Calculated properties

* orthorhombic PdSn<sub>4</sub> (Ccce): DFT (r2SCAN) DOS within ~0.4 eV of E<sub>F</sub> 0.361 states/eV per atom
* monoclinic Pt<sub>5</sub>SSe<sub>7</sub>Te<sub>2</sub> (Cm): r2SCAN+rVV10 DOS within ~0.4 eV of E<sub>F</sub> 0.248 states/eV per atom